First-principles data

When the saddle-point configuration for an inward P hop at the Si-terminated PtSi(011) surface (b < a < c setting, 1.3 P/nm², between the most stable site within 2.37 Å of the surface and that 2.37–4.73 Å deep) is calculated with rev-vdW-DF2 (remark: the saddle leads to a state with a displaced host atom), the vibrational frequency of P in the fixed host (lower of two modes across the path) is 401 cm⁻¹ and the vibrational frequency of P in the fixed host (higher of two modes across the path) is 453 cm⁻¹.
We ran HSE06 hybrid DFT on the V_O–Ca_Zr pair in monoclinic zirconium(IV) oxide (charge +1, spin 1/2, on the O site with 3 Zr at a mean 2.09 Å, about C1 symmetry, nucleus: Zr with 7 O at 2.03 to 2.27 Å, 2.15 Å from the atom with the most spin) (remark: this charge is never the stable one; the isotropic part is numerically unsure by about 3 MHz; the isotropic part lacks core polarization) and found that its principal ⁹¹Zr hyperfine value (smallest in size) is 9.64 MHz, its principal ⁹¹Zr hyperfine value (middle in size) is 10.2 MHz and its principal ⁹¹Zr hyperfine value (largest in size) is 11.1 MHz.
We ran r2SCAN meta-GGA on a freestanding [100]-oriented nanowire, 0.47 nm in diameter, of Cu3Al (space group Pmmn) (with a the shorter of a and b, 6 atoms per period, composition Al2Cu4, 300 K, current flowing along the wire) (remark: not checked against measurements) and found that its ballistic conductance is 4.01 G₀, its ballistic conductance per cross-sectional area is 1.80 ×10¹⁵ S/m², its ratio to the bulk's ballistic conductance per area is 1.71 and its ratio to the bulk's conductivity (at the same constant relaxation time) is 1.68.
We ran ωB97M-V/SMD//B3LYP-D4 on the fourth transition state in the aqueous cleavage of the Si-O bond of SiF3-OSi(NH2)3 (a cluster model of silicon oxynitride) by H3PO4 (3 further explicit waters, etchant at 1 mol/L, associative path; at this point: H transfer) and found that its Si-O Wiberg bond order (bond to the leaving group) is 0.41, its intrinsic atomic orbital charge on the central Si is 1.94 e and its intrinsic atomic orbital charge on the leaving O is -0.91 e.
When an antiparallel bilayer of boron phosphide in Ab Ba stacking (site order: bottom to top, uppercase = anion) is calculated with rev-vdW-DF2 (remark: not checked against measurements), the valence band maximum relative to the vacuum above is -5.288 eV and the conduction band minimum relative to the vacuum above is -4.393 eV.
We ran r2SCAN+rVV10 on the reaction AsH3(g) + Cl* → AsH2* + HCl(g) (exchange with a surface group; the two bonds swap partners) at a surface Ge atom on Ge(001)-(2×1):Cl (2.56 nm² simulation cell) (remark: the saddle covers only a later part of the step) and found that its As-Ge distance at the transition state (a bond that the reaction forms) is 2.44 Å, its H-Cl distance at the transition state (a bond that the reaction forms) is 1.89 Å, its As-H distance at the transition state (a bond that the reaction breaks) is 1.57 Å, its Ge-Cl distance at the transition state (a bond that the reaction breaks) is 3.76 Å and its lower bound on the transition state's imaginary frequency is 218 cm-1.
We ran DFT (PBEsol) on the band of the Hf-Cl stretch of Cl bonded to Hf (3 modes per cell) at the reacting site before the step O-H* + O-HfCl3* → (O)2HfCl2* + HCl (earlier: HfCl4 binds at O-H and loses Cl as HCl) on fully passivated Si(100)-2×1 with one OH on each dimer atom along one side of the row and one H on each along the other (slab model with a cell area of 1.2 nm²) and found that its mean length of the stretching bonds is 2.345 Å.
We ran HSE06 ΔSCF on r2SCAN+rVV10 geometries on a Cl atom (bonded to 2 Hf of the surface) of reacted WCl6 (split into Cl5W (on Hf and O) and Cl (on Hf)) on bare monoclinic HfO2(-111) (coverage 0.76 per nm²) (remark: its lab check passed, but had no case like this; other products may be lower) and found that its core-level Cl 2p3/2 binding energy (from the vacuum level of the adsorbate-free surface, calibrated to one measured line) is 203.78 eV.
We ran HSE06 hybrid DFT on Ni_Si in 3C-carborundum (space group F-43m) (3C polytype, charge -1, spin 3/2, about Td symmetry, nucleus: C with 4 Si at 1.88 to 1.90 Å, 4.76 Å from the atom with the most spin, mean of 12 alike) and found that its isotropic ¹³C hyperfine coupling a is 3.46 MHz, its axial ¹³C hyperfine coupling b (A∥ = a + 2b) is 0.70 MHz, its net spin on the atom (in its Voronoi cell) is 0.017 electrons, its net s spin on the atom (in its PAW sphere) is 0.002 electrons and its net p spin on the atom (in its PAW sphere) is 0.009 electrons.
We ran HSE06 on r2SCAN geometries on a Zn atom (neighbours O at 1.97, 2.01, 2.16 and 2.18 Å; nearest metal Ga at 2.68 Å; 1.9 Å from the defect) at an O vacancy holding one H (charge 0; as H on metal; the missing O was bonded to 1 In, 1 Ga and 1 Zn; nearest metals Ga at 1.9 Å, Zn at 1.9 Å, In at 2.5 Å, Ga at 2.6 Å and In at 2.9 Å) in a-InGaZnO4 (remark: not checked against measurements; a learned potential made the glass; it may ionize in a larger cell; the isotropic part lacks core polarization; this form is never the stable one in HSE06) and found that its isotropic ⁶⁷Zn hyperfine coupling is 131 MHz, its principal ⁶⁷Zn hyperfine value (smallest in size) is 122 MHz, its principal ⁶⁷Zn hyperfine value (middle in size) is 124 MHz and its principal ⁶⁷Zn hyperfine value (largest in size) is 148 MHz.
We ran r2SCAN meta-GGA on the Zr_Al–Zr_Al pair in sapphire (aluminum(III) oxide) (most stable configuration of each charge state) (remark: the supercell may bias an open shell's anisotropy; not checked against measurements) and found that its slope of the formation energy with tensile biaxial strain in the (001) plane (charge -1, Fermi level at the valence band top) is -712 meV/%, its slope of the formation energy with tensile strain under uniaxial stress along [100] (charge -1, Fermi level at the valence band top, minimum over orientations) is -296 meV/% and its slope of the formation energy with tensile strain under uniaxial stress along [100] (charge -1, Fermi level at the valence band top, maximum over orientations) is -226 meV/%.
We ran HSE06 hybrid DFT on an interfacial N dangling bond backed by three Ga, with F added, in Al2SiO5/GaN(0001) (distance from interface 2 1.2 Å, within GaN, (000-1) N-face in contact with Al2SiO5) (remark: one site in one model; shallow levels aren't counted; a lower structure may be missing; the passivant doesn't stay bonded at the defect; the defect moves or rebonds away from this site; its depth differs with its charge) and found that its stable charge with the Fermi level at the VBM of GaN is 0.00 e and its stable charge with the Fermi level at the CBM of GaN is -2 e.
When the band of the rock of CH3 bonded to N (mixed with the antisymmetric N-C stretch of CH3 bonded to N; the 4th highest in wavenumber of 4 such; one mode per cell) at the reacting site before the step NMe2* → NMe* + CH3* (earlier: NMe2 is adsorbed alone) on bare Mo(110) (1.1 nm² cell) is calculated with r2SCAN+rVV10, the share of the named motion in the band is 45 %.
We ran r2SCAN meta-GGA on GaSb (F-43m) with 6.25% of the Sb atoms replaced by Ge (1.1×10²¹ cm⁻³) (periodically repeated neutral impurity, at the pure host's r2SCAN+rVV10 lattice constants, SOC not included) (remark: the same calculation in HSE06 missed its lab check) and found that its calculated change in the band gap (undoped host with as many holes in jellium) is 0.001 eV, its rise of the absorption edge (undoped host with as many holes in jellium) is 0.710 eV, its optical effective mass (undoped host with as many holes in jellium) is 0.350 m_e and its unscreened plasma energy (undoped host with as many holes in jellium) is 2.08 eV.
When the V_O–Si_Hf pair in HfZrO4 (hafnium zirconate) (space group Pc) (at an O site coordinated by 2 Hf and 1 Zr (mean distance 2.11 Å), magnetic moment 0 μB in charge state 0 and 1 μB in charge state -1, metastable configuration in charge state 0) is calculated with r2SCAN meta-GGA (remark: such energies were too low in their lab check), the vertical photoionization energy (electron release from charge -1) is 1.68 eV.
We ran HSE06 hybrid DFT on the P_N–Fe_Ga pair in wurtzite gallium mononitride (charge 0, spin 5/2, about C3v symmetry, nucleus: Fe with 3 N at 1.95 Å and 1 P at 2.25 Å, part of the defect and with the most spin) and found that its net spin on the atom (in its Voronoi cell) is 4.014 electrons, its net s spin on the atom (in its PAW sphere) is 0.019 electrons, its net p spin on the atom (in its PAW sphere) is 0.093 electrons and its net d spin on the atom (in its PAW sphere) is 3.805 electrons.
We ran ωB97M-V/SMD//B3LYP-D4 on the H3O⁺-assisted cleavage of the Si–N bond of Si(OH)F2-NHSiH3 (a Si3N4 model cluster) by H3PO4 in water (3 additional explicit water molecules, 1 M preassociated etchant, associative pathway) (remark: this method missed its lab check) and found that its electronic energy of the reactant complex relative to the separated reactants is -41.6 kJ/mol, its electronic energy of the first transition state relative to the separated reactants (Si-O forms) is -27.1 kJ/mol, its electronic energy of the first intermediate relative to the separated reactants (adduct) is -44.3 kJ/mol, its electronic energy of the second transition state relative to the separated reactants (H transfer) is -27.6 kJ/mol, its electronic energy of the second intermediate relative to the separated reactants (adduct) is -80.9 kJ/mol and its electronic energy of the product complex relative to the separated reactants is -104.9 kJ/mol.
We ran HSE06 on r2SCAN geometries on an O atom (bonded to 2 Ga and 1 Zn; 2.77 Å from the defect) at an O vacancy holding two H (charge 0; as two H on metals; the missing O was bonded to 2 Ga and 1 Zn; nearest metals Ga at 1.8 Å, Zn at 2.0 Å, Zn at 3.0 Å, Zn at 3.1 Å and Ga at 3.2 Å) in amorphous Ga-Zn mixed oxide with a molar Ga-to-Zn ratio of 1:1 (remark: such values missed their lab check; a learned potential made the glass; includes a lasting rearrangement of the glass) and found that its quadrupole coupling C_Q of ¹⁷O is 5.05 MHz.
When the Zn_In–Zn_In pair in c-diindium trioxide (most stable configuration of each charge state) is calculated with HSE06 hybrid DFT (remark: the pair may not be bound; its two charges lie on unlike sites or axes; not checked against measurements), the transition level above the valence band top at a hydrostatic volume change of -1.5% (0/-2) is 1.709 eV, the transition level above the valence band top at a hydrostatic volume change of +1.5% (0/-2) is 1.695 eV, the transition level above the valence band top at -2% biaxial strain in the (001) plane in the most favourable orientation (0/-2) is 1.770 eV, the transition level above the valence band top at +2% biaxial strain in the (001) plane in the most favourable orientation (0/-2) is 1.714 eV, the transition level above the valence band top at -1% strain under uniaxial stress along [110] in the most favourable orientation (0/-2) is 1.728 eV and the transition level above the valence band top at +1% strain under uniaxial stress along [110] in the most favourable orientation (0/-2) is 1.711 eV.
We ran RPBE on an ordered alloy with germanium at a site fraction x = 1/16 on the tungsten sublattice of W (wolfram) (space group Im-3m) (neutral W15Ge supercell, space group Pm-3m, uniaxial tension along [100], transverse stresses relaxed) and found that its true tensile stress (at 13.8% tensile strain) is 21.7 GPa, its true tensile stress (at 15% tensile strain) is 21.6 GPa and its true tensile stress (at 17.5% tensile strain) is 19.8 GPa.
We ran ωB97M-V//ωB97X-D3(BJ) on the gas-phase protolysis WOF4 + CH3CH2OH → WO(CH3CH2O)F3 + HF and found that its Eckart tunneling factor at the highest transition state (100 °C) is 1, its Eckart tunneling factor at the highest transition state (200 °C) is 1, its Eckart tunneling factor at the highest transition state (300 °C) is 1 and its Eckart tunneling factor at the highest transition state (400 °C) is 1.
When the Si_La–F_O pair in hexagonal lanthanum sesquioxide (space group P-3m1) (charge +1, spin 1/2, on the O site with 6 La at a mean 2.73 Å, about C1 symmetry, nucleus: O with 4 La at 2.32 to 2.43 Å, 4.57 Å from the atom with the most spin) is calculated with r2SCAN on HSE06 geometries (remark: this charge is never the stable one; the cell is far too small for this state), the quadrupole coupling eQVzz/h of ¹⁷O is 0.91 MHz and the net spin on the atom (in its Voronoi cell) is 0.075 electrons.
When an O atom (bonded to 2 In and 1 Ga; 2.52 Å from the defect) at an O vacancy (charge +2; the missing O was bonded to 1 In and 2 Ga; nearest metals In at 1.8 Å, Ga at 2.2 Å, Ga at 2.5 Å, In at 3.2 Å and Ga at 3.5 Å) in amorphous mixed oxide of indium, gallium and zinc in the atomic proportions 1:4:1 is calculated with r2SCAN meta-GGA (remark: not checked against measurements; a learned potential made the glass; includes a lasting rearrangement of the glass; without the cell's charged background, about 0.2 eV higher per unit of positive charge; with the core hole its sign may differ), the initial-state O 1s binding-energy shift (relative to its element's mean in the defect-free film) is -0.07 eV and the initial-state O 1s binding-energy shift (relative to the same atom without the defect) is 0.23 eV.
We ran ωB97M-V//r2SCAN+rVV10 on the reaction Y(hfac)* + F* + Hhfac(g) → Y(hfac)2* + HF(g) at the added Y atom (originally bonded to 6 F) on (010) surface of YF3 with one extra YF3 unit (in-plane supercell area: 1.66 nm2) (remark: not checked against measurements) and found that its reaction energy of the ligand's uptake is -0.33 eV.
When the band of the O-H stretch of OH bonded to Si (2 modes per cell) at the reacting site after the step O-HfBr3* + H2O → O-HfBr2(OH)* + HBr (earlier: HfBr4 binds at O-H and loses Br as HBr) on α-cristobalite SiO2(101) with 4.9 single silanols per nm² (1.6 nm² cell) is calculated with DFT (PBEsol) (remark: such values missed their lab check in r2SCAN+rVV10; the product may have lower forms), the harmonic wavenumber (intensity-weighted mean) is 3614 cm-1.
We ran transition-state theory with Eckart tunneling on ωB97M-V//ωB97X-D3(BJ) on the vapor-phase ligand metathesis of RhF6 with BCl3 giving RhClF5 and BCl2F (remark: not checked against measurements; in ωB97M-V at 300 °C it's limited by collisions, so only an upper bound; overstated, as the saddle lies below the reactants; the pair may be trapped as a complex) and found that its log10 of the reaction probability per collision (100 °C, high-pressure limit) is 0.0, its log10 of the reaction probability per collision (200 °C, high-pressure limit) is 0.0, its log10 of the reaction probability per collision (300 °C, high-pressure limit) is 0.0 and its log10 of the reaction probability per collision (400 °C, high-pressure limit) is 0.0.
We ran r2SCAN+rVV10//rev-vdW-DF2 on SiH2I adsorbed on Si-terminated NbSi2(10-12) precovered with 13.7 Si per nm² (1.53 nm² cell) (remark: the same calculation in rev-vdW-DF2 missed its lab check on clean surfaces; a bond is so stretched that an adsorbate may be little more than its pieces; the layer has a lower arrangement that the search missed; the clean surface was searched harder than the layer) and found that its change in adsorption energy from the clean surface (positive if weaker) is 0.38 eV.
We ran DD-PBE0 + transition-state theory with r2SCAN prefactors on interstitial hydrogen in amorphous indium tin zinc oxide (In:Sn:Zn = 1:1:1) (mean across samples) (remark: a learned potential made the glass; the activation energy is too high, to judge by measurements on In-Ga-Zn oxides) and found that its log10 of the defect's diffusivity in cm²/s (charge +1, at 100 °C) is -19.5, its log10 of the defect's diffusivity in cm²/s (charge +1, at 200 °C) is -15.7, its log10 of the defect's diffusivity in cm²/s (charge +1, at 300 °C) is -13.3 and its log10 of the defect's diffusivity in cm²/s (charge +1, at 400 °C) is -11.5.
We ran rev-vdW-DF2 on O2(ads) → 2 O(ads) on the Ir(211) surface with a preadsorbed MeCp coverage of 1.6 nm⁻² (periodic surface cell of 1.82 square nanometres) (remark: this method missed its lab check on clean surfaces' barriers; any barrier to entering the layer is left out; no saddle was found on the path) and found that its energy of the proposed path's top relative to the gas-phase reactant is -2.66 eV.
When the reaction Ta-N + H2S → Ta-SH + H-N of one molecule with one Ta-N bond in amorphous Ta3N5 (at one 1.94 Å bond picked for a low product, with the attacked Ta bonded to 5 N, and the leaving N to 3 Ta at angles of 100° and 102° to the bond) is calculated with r2SCAN+rVV10 (remark: this method missed its lab check on reaction energies; a learned potential made the glass; other bonds change too; the search is unsure in glasses with a metal; the molecule falls apart with no barrier; the attacked bond doesn't fully break), the free energy of reaction (each gas at 1 bar, 25 °C) is 0.26 eV, the free energy of reaction (each gas at 1 bar, 400 °C) is 0.92 eV and the free energy of reaction (each gas at 1 bar, 900 °C) is 1.76 eV.
When an O atom (bonded to 2 Si at 1.56 to 1.66 Å with an angle of 168°; 2.4 Å from the defect's centre; 3.2 Å into the amorphous SiO2 from the interface at the Ga face (0001) of GaN) at an O vacancy (charge +2; 2.5 Å into the amorphous SiO2 from the interface at the Ga face (0001) of GaN) in a stack of SiO2/GaN (polar faces) is calculated with HSE06 ΔSCF (remark: atoms' shifts narrowly missed their lab check; one small model of the interface; a bond of the stack has broken; this charge may be bound only by the small cell), the core-level O 1s binding-energy shift (relative to the same atom without the defect) is 2.35 eV.
We ran r2SCAN-D4//ωB97X-D3(BJ) on the encounter complex in the gas-phase protolytic reaction of Ga(CH3)2(OH) with H2O yielding Ga(CH3)(OH)2 and CH4 (multiplicity = 1) (remark: not checked against measurements) and found that its enthalpy at 298 K relative to the separated reactants is -55.3 kJ/mol.